DFT results

[rev-vdW-DF2] CNH2 adsorbed on Al-terminated γ-TiAl(110): shortest C-Al distance (adsorbate C, surface Al) = 2.09 angstrom, shortest C-Ti distance (adsorbate C, surface Ti) = 2.09 angstrom, shortest N-Al distance (adsorbate N, surface Al) = 2.04 angstrom, C–N bond distance in the adsorbate = 1.48 angstrom, N–H bond distance in the adsorbate = 1.03 angstrom
[HSE06] primitive tetragonal YRh4B4, relaxed using the r2SCAN functional: average Fermi velocity = 4.51 ×10⁵ m/s
[one-shot HSE06 on r²SCAN+rVV10 orbitals and geometries] slab model of the orthorhombic Pbcn Hf0.5Zr0.5O2 (101) surface (free-standing, 3 cation layers), Miller indices referred to a 4.9 × 5.7 × 5.2 Å cell, alternating Hf and Zr planes, clean surface (remark: not checked against measurements): energy of the uncleaved crystal above the bulk monoclinic phase (space group P21/c) = 82.2 meV per cation
[B2GP-PLYP-D3(BJ)//ωB97X-D3(BJ)] the gas-phase ion-pair formation e⁻ + Al(OAc)3 → Al(OAc)2⁺ + OAc⁻ + e⁻ (remark: not checked against measurements): Eth (thermochemical, 0 K) = 8.21 eV
[rev-vdW-DF2//r²SCAN+rVV10] bulk crystalline In2O3 (space group Ia-3), etch reaction 1/2 In2O3(s) + 3 Htfac(g) → In(tfac)3(g) + 1.5 H2O(g) (tfac = trifluoroacetylacetonate) (remark: only r2SCAN+rVV10 has a lab check's verdict): energy change of the overall reaction per etched atom = 0.04 eV
[r²SCAN+rVV10] polar orthorhombic (Pca21) HfO2, (111) film at +1% biaxial strain, uniform polarization reversal through the tetragonal structure: mean anion displacement relative to the cations = 0.555 angstrom, effective anion charge averaged over the switching path = -1.94 e
[transition-state theory on HSE06-D3(BJ)//r²SCAN+rVV10] hydroxylated α-cristobalite SiO2(101) with 4.9 single silanols per nm², etch step F2(g) → F (near the surface, with no covalent bond to it) + F (on the site's own Si), with none of the surface's bonds parted, where F isn't free, but shares its unpaired electron with O, 2.1 Å away (the first reaction of F2 near the Si-O back bond of (*O)3SiF), A = 1.63 nm² per surface cell (remark: r2SCAN+rVV10 missed its lab check on barriers; a lower path may exist; a spin crossing wasn't calculated; another bond may react more easily): common logarithm of the reaction frequency per free site in s⁻¹ at 25 °C, gas supplied at 1 Torr = -31.5, common logarithm of the reaction frequency per free site in s⁻¹ at 250 °C, gas supplied at 1 Torr = -16.6, common logarithm of the reaction frequency per free site in s⁻¹ at 600 °C, gas supplied at 1 Torr = -8.5
[r2SCAN] beta-silicon nitride (space group No. 176), Si-on-N antisite defect (Si_N), at the N site with 3 Si neighbors (average distance 1.73 Å), spin moment 1 μB in the +2 charge state and 0 μB in the +1 charge state (remark: one charge would lose its carrier to a band; such barriers missed their lab check, and real ones can be far lower): Eb,p (classical, CC diagram, q = +1 before capture) = 0.32 eV